First-principles data

Task: estimate the a collision-limit estimate on ωB97M-V//PBE0-D3(BJ) result for the gas-phase reaction Si(iPr)4 → Si(iPr)3 + iPr (remark: not checked against measurements).
Answer: log10 of an upper bound on the high-pressure rate constant in s⁻¹ at 200 °C -17.1, log10 of an upper bound on the high-pressure rate constant in s⁻¹ at 300 °C -10.4 and log10 of an upper bound on the high-pressure rate constant in s⁻¹ at 400 °C -5.7

Task: estimate the a collision-limit estimate on CCSD(T)//PBE0-D3(BJ) result for the gas-phase reaction SnH3(NHtBu) → SnH3 + NHtBu (remark: not checked against measurements).
Answer: log10 of an upper bound on the high-pressure rate constant in s⁻¹ at 200 °C -13.0, log10 of an upper bound on the high-pressure rate constant in s⁻¹ at 300 °C -7.5 and log10 of an upper bound on the high-pressure rate constant in s⁻¹ at 400 °C -3.6

Task: estimate the a collision-limit estimate on ωB97M-V//PBE0-D3(BJ) result for the gas-phase reaction AuCl(C2H4) → AuCl + C2H4 (remark: not checked against measurements).
Answer: log10 of an upper bound on the high-pressure rate constant in s⁻¹ at 200 °C -3.0, log10 of an upper bound on the high-pressure rate constant in s⁻¹ at 300 °C 0.6 and log10 of an upper bound on the high-pressure rate constant in s⁻¹ at 400 °C 3.1

Q: What does a collision-limit estimate on CCSD(T)//PBE0-D3(BJ) give for the gas-phase reaction CoH(CO)4 → CoH(CO)3 + CO (remark: not checked against measurements; a large T1 diagnostic)?
A: The log10 of an upper bound on the high-pressure rate constant in s⁻¹ at 200 °C is 0.9, the log10 of an upper bound on the high-pressure rate constant in s⁻¹ at 300 °C is 4.0 and the log10 of an upper bound on the high-pressure rate constant in s⁻¹ at 400 °C is 6.1.

Q: What does a collision-limit estimate on r2SCAN-D4//PBE0-D3(BJ) give for the gas-phase reaction [Re(CO)5]2 → 2 Re(CO)5 (remark: not checked against measurements; the dimer is a loose pair)?
A: The log10 of an upper bound on the high-pressure rate constant in s⁻¹ at 200 °C is -3.2, the log10 of an upper bound on the high-pressure rate constant in s⁻¹ at 300 °C is 1.0 and the log10 of an upper bound on the high-pressure rate constant in s⁻¹ at 400 °C is 4.0.

Q: What does a collision-limit estimate on PBE0-D3(BJ) give for the gas-phase reaction [Nb(OEt)5]2 → 2 Nb(OEt)5 (remark: not checked against measurements)?
A: The log10 of an upper bound on the high-pressure rate constant in s⁻¹ at 200 °C is 7.5, the log10 of an upper bound on the high-pressure rate constant in s⁻¹ at 300 °C is 10.0 and the log10 of an upper bound on the high-pressure rate constant in s⁻¹ at 400 °C is 11.7.

Task: estimate the a collision-limit estimate on PBE0-D3(BJ) result for the gas-phase reaction ZrEt(NMe2)3 → ZrEt(NMe2)2 + NMe2 (remark: not checked against measurements).
Answer: log10 of an upper bound on the high-pressure rate constant in s⁻¹ at 200 °C -20.0, log10 of an upper bound on the high-pressure rate constant in s⁻¹ at 300 °C -13.1 and log10 of an upper bound on the high-pressure rate constant in s⁻¹ at 400 °C -8.2

Task: estimate the a collision-limit estimate on PBE0-D3(BJ) result for the gas-phase reaction Co(dmamp)2 → Co(dmamp) + dmamp (dmamp: 1-dimethylamino-2-methyl-2-propoxo) (remark: not checked against measurements).
Answer: log10 of an upper bound on the high-pressure rate constant in s⁻¹ at 200 °C -26.4, log10 of an upper bound on the high-pressure rate constant in s⁻¹ at 300 °C -17.8 and log10 of an upper bound on the high-pressure rate constant in s⁻¹ at 400 °C -11.8

Q: What does a collision-limit estimate on r2SCAN-D4//PBE0-D3(BJ) give for the gas-phase reaction GaH2(OiPr) → GaH2 + OiPr (remark: not checked against measurements)?
A: The log10 of an upper bound on the high-pressure rate constant in s⁻¹ at 200 °C is -23.3, the log10 of an upper bound on the high-pressure rate constant in s⁻¹ at 300 °C is -16.0 and the log10 of an upper bound on the high-pressure rate constant in s⁻¹ at 400 °C is -10.9.

Q: What does a collision-limit estimate on PBE0-D3(BJ) give for the gas-phase reaction TaCl5(NH3) → TaCl5 + NH3 (remark: not checked against measurements)?
A: The log10 of an upper bound on the high-pressure rate constant in s⁻¹ at 200 °C is 5.3, the log10 of an upper bound on the high-pressure rate constant in s⁻¹ at 300 °C is 7.4 and the log10 of an upper bound on the high-pressure rate constant in s⁻¹ at 400 °C is 8.9.

Task: estimate the a collision-limit estimate on CCSD(T)//PBE0-D3(BJ) result for the gas-phase reaction Ag(dmae) → Ag + dmae (dmae: 2-dimethylaminoethoxo) (remark: not checked against measurements).
Answer: log10 of an upper bound on the high-pressure rate constant in s⁻¹ at 200 °C -8.6, log10 of an upper bound on the high-pressure rate constant in s⁻¹ at 300 °C -4.1 and log10 of an upper bound on the high-pressure rate constant in s⁻¹ at 400 °C -1.0

Q: What does a collision-limit estimate on ωB97M(2)//PBE0-D3(BJ) give for the gas-phase reaction InCl2(OPh) → InCl2 + OPh (remark: not checked against measurements)?
A: The log10 of an upper bound on the high-pressure rate constant in s⁻¹ at 200 °C is -6.1, the log10 of an upper bound on the high-pressure rate constant in s⁻¹ at 300 °C is -1.7 and the log10 of an upper bound on the high-pressure rate constant in s⁻¹ at 400 °C is 1.4.

Task: estimate the a collision-limit estimate on ωB97M(2)//PBE0-D3(BJ) result for the gas-phase reaction Ba(tfac)2 → Ba(tfac) + tfac (tfac: trifluoroacetylacetonato) (remark: not checked against measurements).
Answer: log10 of an upper bound on the high-pressure rate constant in s⁻¹ at 200 °C -35.7, log10 of an upper bound on the high-pressure rate constant in s⁻¹ at 300 °C -25.9 and log10 of an upper bound on the high-pressure rate constant in s⁻¹ at 400 °C -19.0

Q: What does a collision-limit estimate on ωB97M-V//PBE0-D3(BJ) give for the gas-phase reaction WCl3(OiPr)3 → WCl3(OiPr)2 + OiPr (remark: not checked against measurements)?
A: The log10 of an upper bound on the high-pressure rate constant in s⁻¹ at 200 °C is -10.4, the log10 of an upper bound on the high-pressure rate constant in s⁻¹ at 300 °C is -4.9 and the log10 of an upper bound on the high-pressure rate constant in s⁻¹ at 400 °C is -1.1.

Task: estimate the a collision-limit estimate on ωB97M(2)//PBE0-D3(BJ) result for the gas-phase reaction Al(NH2)3 → Al(NH2)2 + NH2 (remark: not checked against measurements; a structure keeps a stray imaginary mode).
Answer: log10 of an upper bound on the high-pressure rate constant in s⁻¹ at 200 °C -31.0, log10 of an upper bound on the high-pressure rate constant in s⁻¹ at 300 °C -22.4 and log10 of an upper bound on the high-pressure rate constant in s⁻¹ at 400 °C -16.4

Q: What does a collision-limit estimate on CCSD(T)//PBE0-D3(BJ) give for the gas-phase reaction WO2 → WO + O (remark: not checked against measurements; spin-orbit coupling is treated only roughly; a ground state's spin is unsure)?
A: The log10 of an upper bound on the high-pressure rate constant in s⁻¹ at 200 °C is -56.3, the log10 of an upper bound on the high-pressure rate constant in s⁻¹ at 300 °C is -43.6 and the log10 of an upper bound on the high-pressure rate constant in s⁻¹ at 400 °C is -34.7.

Q: What does a collision-limit estimate on PBE0-D3(BJ) give for the gas-phase reaction BMe2(acac) → BMe(acac) + Me (acac: acetylacetonato) (remark: not checked against measurements)?
A: The log10 of an upper bound on the high-pressure rate constant in s⁻¹ at 200 °C is -5.1, the log10 of an upper bound on the high-pressure rate constant in s⁻¹ at 300 °C is -1.0 and the log10 of an upper bound on the high-pressure rate constant in s⁻¹ at 400 °C is 1.9.

Task: estimate the a collision-limit estimate on ωB97M(2)//PBE0-D3(BJ) result for the gas-phase reaction [Hf(OMe)4]2 → 2 Hf(OMe)4 (remark: not checked against measurements).
Answer: log10 of an upper bound on the high-pressure rate constant in s⁻¹ at 200 °C 1.7, log10 of an upper bound on the high-pressure rate constant in s⁻¹ at 300 °C 4.5 and log10 of an upper bound on the high-pressure rate constant in s⁻¹ at 400 °C 6.5

Q: What does a collision-limit estimate on PBE0-D3(BJ) give for the gas-phase reaction Ti(iBu)(OMe)3 → Ti(OMe)3 + iBu (remark: not checked against measurements)?
A: The log10 of an upper bound on the high-pressure rate constant in s⁻¹ at 200 °C is -2.0, the log10 of an upper bound on the high-pressure rate constant in s⁻¹ at 300 °C is 2.2 and the log10 of an upper bound on the high-pressure rate constant in s⁻¹ at 400 °C is 5.2.

Q: What does a collision-limit estimate on ωB97M(2)//PBE0-D3(BJ) give for the gas-phase reaction VEtCl3 → VCl3 + Et (remark: not checked against measurements)?
A: The log10 of an upper bound on the high-pressure rate constant in s⁻¹ at 200 °C is -1.1, the log10 of an upper bound on the high-pressure rate constant in s⁻¹ at 300 °C is 2.5 and the log10 of an upper bound on the high-pressure rate constant in s⁻¹ at 400 °C is 4.9.

Q: What does a collision-limit estimate on PBE0-D3(BJ) give for the gas-phase reaction CuBr → Cu + Br (remark: not checked against measurements)?
A: The log10 of an upper bound on the high-pressure rate constant in s⁻¹ at 200 °C is -19.9, the log10 of an upper bound on the high-pressure rate constant in s⁻¹ at 300 °C is -13.9 and the log10 of an upper bound on the high-pressure rate constant in s⁻¹ at 400 °C is -9.7.

Task: estimate the a collision-limit estimate on PBE0-D3(BJ) result for the gas-phase reaction BF2(OH) → BF2 + OH (remark: not checked against measurements).
Answer: log10 of an upper bound on the high-pressure rate constant in s⁻¹ at 200 °C -49.3, log10 of an upper bound on the high-pressure rate constant in s⁻¹ at 300 °C -37.5 and log10 of an upper bound on the high-pressure rate constant in s⁻¹ at 400 °C -29.2

Q: What does a collision-limit estimate on PBE0-D3(BJ) give for the gas-phase reaction SiI4 → SiI3 + I (remark: not checked against measurements)?
A: The log10 of an upper bound on the high-pressure rate constant in s⁻¹ at 200 °C is -11.2, the log10 of an upper bound on the high-pressure rate constant in s⁻¹ at 300 °C is -6.1 and the log10 of an upper bound on the high-pressure rate constant in s⁻¹ at 400 °C is -2.6.

Q: What does a collision-limit estimate on ωB97M(2)//PBE0-D3(BJ) give for the gas-phase reaction AlH3(NMe3) → AlH3 + NMe3 (remark: not checked against measurements)?
A: The log10 of an upper bound on the high-pressure rate constant in s⁻¹ at 200 °C is 2.7, the log10 of an upper bound on the high-pressure rate constant in s⁻¹ at 300 °C is 5.3 and the log10 of an upper bound on the high-pressure rate constant in s⁻¹ at 400 °C is 7.0.